DFT results

According to r2SCAN+rVV10, tetragonal BaTiO₃(110)/Mg₂Si(111), lattice match 2 has an ideal work of separation of 0.976 J m-2, a d_min (film–substrate) of 1.94 Å and an interface dipole potential step ΔV of 0.329 eV.